Computed values

We ran r²SCAN, of the electrons alone, at long wavelengths on C5H7S2Cl (space group P2_1/m, #11) and found that its refractive index n is 1.851 and its birefringence is 0.451.
We ran r²SCAN, of the electrons alone, at long wavelengths on Pb2ThO4 (space group P4/nmm, #129) and found that its refractive index n is 2.342 and its birefringence is 0.066.
When L-antimony(III) oxyfluoride (space group Pnma, #62) is calculated with r²SCAN, of the electrons alone, at long wavelengths, the refractive index n is 1.964 and the birefringence is 0.322.
When ScInO3 (space group R-3, #148) is calculated with r²SCAN, of the electrons alone, the refractive index n is 2.079 and the birefringence is 0.061.
We ran HSE06, of the electrons alone, at long wavelengths on Sr5NbN5 (space group Pbcm, #57) and found that its refractive index n is 2.275 and its birefringence is 0.034.
When LiAgCo2O4 (space group P6_3/mmc, #194) is calculated with r²SCAN+U, of the electrons alone, at long wavelengths, the refractive index n is 2.626 and the birefringence is 0.467.
We ran PBEsol+U, of the electrons alone, at long wavelengths on KCrCl3 (space group C2/c) and found that its refractive index n is 2.078 and its birefringence is 0.179.
When AgNCl (space group Fddd) is calculated with r²SCAN, of the electrons alone, the refractive index n is 1.768 and the birefringence is 0.094.
When LiLa(CN2)2 (space group I4/mcm) is calculated with r²SCAN, of the electrons alone, the refractive index n is 2.035 and the birefringence is 0.578.
We ran PBEsol, of the electrons alone, at long wavelengths on Ag5(HF2)2F8 (space group C2/m, #12) and found that its refractive index n is 2.512 and its birefringence is 1.900.
We ran r²SCAN, of the electrons alone, at long wavelengths on aluminum phosphate (space group C222, #21) and found that its refractive index n is 1.300 and its birefringence is 0.015. In the lab, AlPO4 (berlinite, P3121) shows a refractive index of 1.524 (mean of ordinary and extraordinary indices, wavelength not clearly stated).
When BaAc2Si2O8 (space group R-3m) is calculated with r²SCAN, of the electrons alone, the refractive index n is 1.910 and the birefringence is 0.020.